Within r2SCAN with HSE06 band edges, a niobium vacancy (V$_{Nb}$) in monoclinic GaNbO$_4$ (gallium orthoniobate) (C2/m, monoclinic) (at the defect's most favorable μ limit) (remark: further charges may be stable) is found to have a formation energy with Fermi level at valence band top (charge +3) of 3.20 eV, a formation energy with Fermi level at valence band top (charge +2) of 4.77 eV, a formation energy with Fermi level at valence band top (charge +1) of 5.68 eV, a formation energy with Fermi level at valence band top (charge 0) of 6.74 eV, a formation energy with Fermi level at valence band top (charge -1) of 8.76 eV and a formation energy with Fermi level at valence band top (charge -2) of 11.72 eV.